| formula | symmetry | case | theory | remark | result | measured |
|---|---|---|---|---|---|---|
| Sc3SnO | Pm-3m | - | MACE-MPA-0 (machine-learned potential) | - | volume 18 Å³/atom | - |
| NiGa2Se4 | P-42m | - | SCAN+rVV10 | - | net magnetic moment 0.3 μB/atom | - |
| orthorhombic lanthanum yttrium oxide | Pnma | +2.4% biaxial strain in (001), no Poisson relaxation | r²SCAN | without LO-TO splitting | highest zone-center phonon frequency 573 cm-1 | - |
| RuSF | P3m1 | - | r²SCAN | - | density of states within about 0.2 eV of the Fermi level 0.474 states/eV per atom; mean Fermi velocity 1.449 10⁵ m/s; spin polarisation near the Fermi level -48.29 %; largest spin moment on one atom 0.564 μB | - |
| Y6AlCr2N3 | C2/m | - | DFT-LDA | not the ground state; doubtful: it includes the strain energy of another functional's geometry | formation energy -0.7 eV/atom | - |
| GeSi3C6 | Cm | - | GFN1-xTB (tight binding) | doubtful: it relaxed to a cell whose proportions differ from the given one's by over 8% | calculated band gap 0.0 eV | - |
| CdInPSe | R3m | - | DFT-LDA | - | lowest optical phonon at the zone centre (negative if imaginary) 41.27 cm⁻¹ | - |
| AlTe | Fmm2 | - | r2SCAN+D3(BJ) | - | lattice constant a 4.087 Å; lattice constant b 17.62 Å; lattice constant c 7.038 Å; density 4.052 g/cm³; mean distance to the nearest neighbour 2.612 Å | - |
| rhombohedral tungsten disulfide | - | [11-20], [1-100] shear strain component = +2.4% | HSE06+D3 | - | calculated band gap 1.7 eV | unstrained WS2 (3R, R3m): optical gap 2.07 eV |
| Cu2CdSnSeTe3 | Cm | - | HSE | without LO-TO splitting | highest zone-center phonon frequency 213 cm-1 | - |
| W2Ti2Ge3Si5 | P4mm | - | DFT-LDA | - | formation energy -0.4 eV/atom | - |
| Li2Ba2SbAs | P-6m2 | - | GGA-PBEsol | - | elastic constant C13 22.16 GPa; elastic constant C33 50.81 GPa; elastic constant C44 29.01 GPa; Poisson's ratio (Hill average) 0.203; longitudinal speed of sound in a polycrystal 3.876 km/s; transverse speed of sound in a polycrystal 2.366 km/s | - |
| Mo2AlC MAX phase | - | - | PET-OMat-S (machine-learned potential) | without LO-TO splitting | highest zone-center phonon frequency 585 cm-1 | - |
| Cs3KH4 | Cmmm | - | PET-OMat-S (machine-learned potential) | - | volume 31 Å³/atom | - |
| YHfSb | P4/nmm | - | optB88-vdW | - | volume 25 Å³/atom | - |
| Ba2Co3S5 | Cmmm | - | r²SCAN | not the ground state | density of states within about 0.2 eV of the Fermi level 0.361 states/eV per atom; spin polarisation near the Fermi level -71.62 %; largest spin moment on one atom 2.144 μB | - |